Calculated properties

monoclinic ZrO2 [P21/c], gold replacing zirconium, charge -1, atom: Au with 4 O at 1.96 to 2.03 Å, part of the defect
functional: HSE06 ΔSCF on r2SCAN geometries
remark: such values missed their lab check, which had only other elements; the frozen core may make Au's shifts too large
core-level Au 4f binding-energy shift (relative to Au on Zr's site at charge -3): 3.01 eV